## 4H-SiC, point defect Cu<sub>Si</sub>, 4H polytype, neutral defect on the hexagonal Si site with 3 unpaired electrons
HSE06 results
remark: from a small supercell, whose images affect the defect strongly
Cu self-force constant along the softest principal axis: 9.8 eV/Å²
middle eigenvalue of the on-site force-constant matrix of Cu: 10.4 eV/Å²
largest eigenvalue of the on-site force-constant matrix of Cu: 10.4 eV/Å²

## bixbyite In2O3 in Ia-3, Cu on In's site, S6-symmetric In site, neutral, 2 unpaired electrons
PBEsol results
Cu self-force constant along the softest principal axis: 10.0 eV/Å²
middle eigenvalue of the on-site force-constant matrix of Cu: 13.0 eV/Å²
largest eigenvalue of the on-site force-constant matrix of Cu: 13.0 eV/Å²

## zinc-blende InP, point defect Cu<sub>i</sub>, in the q = +1 charge state
r2SCAN results
remark: rough, as an atom is too loosely held to be harmonic
Cu self-force constant along the softest principal axis: 0.9 eV/Å²
middle eigenvalue of the on-site force-constant matrix of Cu: 3.6 eV/Å²
largest eigenvalue of the on-site force-constant matrix of Cu: 3.6 eV/Å²

## cubic AlP, point defect Cu<sub>Al</sub>, in the q = -2 charge state
HSE06 results
isotropic on-site force constant of Cu: 5.4 eV/Å²

## cubic diamond (C), point defect Cu<sub>C</sub>, charge state -1, 2 unpaired electrons
r2SCAN results
remark: rough, as its spin state depends on the k-points
Cu self-force constant along the softest principal axis: 28.8 eV/Å²
middle eigenvalue of the on-site force-constant matrix of Cu: 30.0 eV/Å²
largest eigenvalue of the on-site force-constant matrix of Cu: 42.5 eV/Å²